Computed values

[TASK on r2SCAN geometries] MgZnO₂(Pmc21):Mo_Zn 6.25%, 1.3×10²¹ cm⁻³, ordered alloy, periodic array of neutral dopants, at the undoped r2SCAN lattice, site symmetry 1, no spin-orbit coupling (remark: not checked against measurements; another form is close in energy, and other methods may prefer it): calculated mean energy of the lowest majority-channel Mo d in-gap level relative to the valence band top = 2.05 eV, calculated bottom of the lowest majority-spin Mo d level in the gap (above the valence band edge) = 2.05 eV, calculated top of the lowest majority-spin Mo d-derived in-gap level above the valence band maximum = 2.05 eV, lowest majority-spin Mo-d gap level occupancy = 100 %, share on Mo of the lowest majority-spin Mo d level in the gap = 80 %